With HSE06-D3(BJ)//r2SCAN+rVV10, we obtain for the etch step (*C)2SiF2 + HF(g) + H2O(g) → (*C)SiF3 + *CH + H2O(g) (HF breaking the Si-C back bond, with H2O as the proton's relay; once the site has reacted with 1 HF) on SiC (4H polytype, (0001) surface, each top Si singly H-terminated) (simulation box with 0.98 nm² in-plane area) (remark: r2SCAN+rVV10 missed its lab check on barriers; a lower path may exist; on the hexagonally stacked one of this polytype's two terraces; other bonds change too) a reverse barrier height measured from the adsorbed product state of 2.49 eV.
Calculations on aluminum-doped TiO₂ anatase (2 Al in place of titanium and 1 vacant oxygen site in 32 formula units) (lowest-energy arrangement identified, zero stress, space group C2/m, ideal anatase setting with a ≤ b, monodomain, clamped (constant-strain) response at 0 K) with GGA-PBEsol (remark: the same calculation in r2SCAN+rVV10 missed its lab check) yield an effective k value along b over ±1 MV/cm of 57.2, a field-induced polarization along b at 1 MV/cm of 4.98 μC cm⁻² and a stored energy density at 1 MV/cm along the b axis of 2.47 J/cm³.
Calculations on oxygen-vacancy–hydrogen complex near the interface of an amorphous SiO₂ film on amorphous InGaZnO₄ (distance from interface 2 into the amorphous SiO₂: 1.5 Å) with r²SCAN (remark: one site in one model; shallow levels aren't counted; the passivant doesn't stay bonded at the defect; includes a wider rearrangement of the stack) yield a q for E_VBM ≤ EF ≤ E_CBM in a-InGaZnO₄ of 3 e.
With LAK on r2SCAN geometries, we obtain for an O atom (bonded to 4 Zn; 2.88 Å from the defect) at an O vacancy holding two H (charge +2; as one H on metal and a hydroxyl; the missing O was bonded to 2 Ga and 1 Zn; nearest metals Ga at 1.7 Å, Zn at 2.0 Å, Ga at 2.9 Å, Zn at 3.0 Å and Ga at 3.3 Å) in amorphous Ga-Zn oxide (Ga:Zn = 1:5) (remark: such values missed their lab check; a learned potential made the glass) a ¹⁷O quadrupole coupling constant (C_Q) of 2.53 MHz.
Calculations on a Ti–N defect pair (Ti_Hf–Nᵢ) in monoclinic HfO₂ (P2₁/c, no. 14) (total spin moment of 1 μB in the 0 charge state and 0 μB in the -1 charge state) with DD-r2SCAN (remark: one charge is never the lowest (negative U); such barriers missed their lab check, and real ones can be far lower) yield an Eb,n (classical, CC diagram, q = 0 before capture) of 0.73 eV and a Marcus-theory energy barrier to electron capture, initial charge 0 of 0.63 eV.
Calculations on Ga-Y codoped zincblende AlN with 8.33% and 8.33% of the cations replaced, respectively (cell and ions relaxed to zero stress, single Al₄₀Ga₄Y₄N₄₈ SQS cell) with r2SCAN+rVV10 (remark: not checked against measurements) yield an energy above the wurtzite phase of 51.9 meV per formula unit.
With GGA-PBEsol, we obtain for the band of the bend of NH bonded to three Ga (the higher in wavenumber of 2 such; one mode per cell) at the reacting site before the step N-H* + HfCl4 → N-HfCl3* + HCl on (101̄0) surface of GaN with one NH₂ group bonded to each outermost gallium and one hydrogen atom to each outermost nitrogen (computational cell 1.0 nm² in area) (remark: not checked against measurements; rough, from few k-points) an absolute IR intensity A per cell (E ∥ surface, both directions summed) of 71 km/mol.
Calculations on adsorbed CH₃CH₂OH → adsorbed CH₃CHOH + adsorbed H on Ru(0001) bearing 3.1 Me-amd ligands per nm² (1.59 nm² cell, Me-amd: N,N'-dimethylacetamidinate) with harmonic transition-state theory on RPBE//rev-vdW-DF2 yield a log10 of the reverse rate constant in s⁻¹ at 300 °C, per site at unit coverages of 9.1 and a log10 of the reactive sticking probability at 300 °C, assuming no blocking by the layer of -24.7.
With rev-vdW-DF2//r2SCAN+rVV10, we obtain for the ligand transfer F* + SiCl2(CH3)2 → Cl* + SiFCl(CH3)2, which hands Cl to a top Hf atom (originally bonded to 6 F) on glassy HfF₄ (periodic surface cell, 1.39 nm² in area) (remark: not checked against measurements; one site of one small amorphous model) an energy of the deepest well located, relative to the separated reactants of -1.06 eV and a reaction energy from the most stable bound state found to the separated products of 0.85 eV.
Calculations on Ge on Al's site next to Zr on Al's site in wurtzite AlN (P63mc) (charge +1, spin 1/2, about Cs symmetry, nucleus: N with 1 Ge at 1.89 Å and 3 Al at 1.91 to 1.93 Å, 5.02 Å from the atom with the most spin) with HSE (remark: this charge is never the stable one) yield a site-projected net spin of p character (PAW sphere) of 0.004 electrons.
With HSE, we obtain for Zn_Se in free-standing monolayer 2H-WSe₂ (remark: such sites, shapes and spins missed their lab check) a total magnetic moment (spin only) in charge state -1 of 1 μ_B, a d(Zn–W) to the nearest neighbour at q = -1 of 2.56 Å, a net Bader charge of Zn in the -1 charge state of 0.24 e, a total magnetic moment (spin only) in charge state -2 of 0.0 μ_B, a d(Zn–W) to the nearest neighbour at q = -2 of 2.55 Å and a net Bader charge of Zn in the -2 charge state of 0.19 e.
With binary-encounter-Bethe (BEB) theory on Hartree-Fock orbitals with an ωB97M-V threshold, we obtain for gaseous ZnMe2(NHMe2) (name: (dimethylamine)dimethylzinc) (remark: this method missed its lab check) a maximum total electron-impact ionization cross section of 17.0 Å².